DFT results

Compound  Case  Method  Remark  Core-level Cu 2p3/2 binding energy (from the Fermi level, calibrated to one measured line) [eV]  Core-level Cu 2p3/2 binding-energy shift (relative to the substrate's own line) [eV]
clean Cu(111)  surface Cu atom (bonded to 9 Cu, and to Ru of the adsorbate; level with the adsorbate-free surface's top heavy atom) beside the adsorbed product of the step RuO4 → RuO3* + O*, coverage 1.14 per nm²  PBEsol ΔSCF on r2SCAN+rVV10 geometries  its lab check passed, but had no case like this; the product may have lower forms  932.73  -0.08